First-principles data

ordered In₀.₂Ga₀.₄Al₀.₄As₀.₄P₀.₆ (Cm) by GFN1-xTB (tight binding) → transverse speed of sound in a polycrystal 2.853 km/s, elastic Debye temperature 334.7 K
Mo₃Si₃W₂ (Ibam), Bi-for-Si substitution (Bi_{Si}) (next to 4 Mo, 2 Si and 4 W), 8.33% Bi by GGA-PBE → density of states within about 0.4 eV of the Fermi level 0.624 states/eV per atom
N₂SiZn (R3m), Ga-for-Si substitution (Ga_{Si}), 1 in 7 by GGA-PBEsol → lattice constant a 3.062 Å, lattice constant c 15.55 Å, mean distance from the doped site to its nearest neighbour 1.843 Å, change in volume per atom 0.964 %
Hf2CoCuGe2 (R3m), (11-20) surface, 4.1 Å film by r²SCAN → calculated smallest direct gap 0.224 eV
CdSbSe₃ (C2/m) by PBE0@PBE → calculated band gap 1.78 eV
ordered W₀.₅Mo₀.₅STe (Cm), Sb-for-Mo substitution (Sb_{Mo}), 1 in 6 by r²SCAN+rVV10 → net spin moment of the cell 0.970 μB, largest spin moment on one atom 0.244 μB
ordered PbS₀.₄Se₀.₆ (C2/m), neutral vacant Se site (Va_{Se}) (site 2 of 2), 30-atom cell, from the pure elements by rSCAN (remark: doubtful: it includes the strain energy of another functional's geometry) → defect formation energy 2.39 eV
C₅Mo₂Ta₂W (P3m1), Fe-for-W substitution (Fe_{W}), 1 in 4 by PET-OMat-S (machine-learned potential) → substitution energy 1.95 eV